According to HSE06-D3(BJ)//r²SCAN+rVV10, MoO2Cl2 adsorbed on a full inhibitor layer of (dimethylamino)trimethylsilane (bound by SiMe3(NMe2) + H* → SiC3H9* + C2H7N; 2.7 per nm²) on amorphous Al2O3 with 7.2×10¹⁴ OH/cm² (slab cell with a surface area of 1.11 nm²) (remark: not checked against measurements; one patch of a glass that a learned potential made; the slab has a lower form) has a ΔE_ads for the molecularly adsorbed state (negative = stable) of -0.85 eV.
According to rev-vdW-DF2//r²SCAN+rVV10, MoCl5 adsorbed on a full inhibitor layer of bis(dimethylamino)dimethylsilane (bound by SiMe2(NMe2)2 → SiC6H17N2* + ½ H2; 2.0 per nm²) on clean molybdenum (110) surface (slab cell with a surface area of 1.54 nm²) (remark: not checked against measurements; the adsorbed precursor is ionized, so this holds only at about one per cell) has a ΔE_ads for the molecularly adsorbed state (negative = stable) of -2.24 eV.
At the HSE06-D3(BJ)//r²SCAN+rVV10 level, H2O adsorbed on a full inhibitor layer of acetylacetone (enol) (bound by Hacac + NH2* → C5H7O2* + NH3; 3.4 per nm²) on non-crystalline Si3N4 with 4.3 surface NH2 and 4.3 surface NH per square nanometer (slab cell with a surface area of 1.16 nm²) (remark: r2SCAN+rVV10 missed its lab check on layers' densities and losses; one patch of a glass that a learned potential made; the slab has a lower form) shows a ΔE_ads for the molecularly adsorbed state (negative = stable) of -0.37 eV.
At the rev-vdW-DF2//r²SCAN+rVV10 level, tetraisopropoxohafnium adsorbed on a full inhibitor layer of butanethiol (bound by BuSH → C4H9* + S* + ½ H2; 2.7 per nm²), less one molecule per cell, on clean tungsten (110) surface (slab cell with a surface area of 1.48 nm²) (remark: not checked against measurements) shows a ΔE_ads for the molecularly adsorbed state (negative = stable) of -1.72 eV.